Calculated properties

According to DFT-PBE, a 2D sheet of SnBiSbTe4 has an average two-dimensional elastic modulus E2D of 71.21 N/m.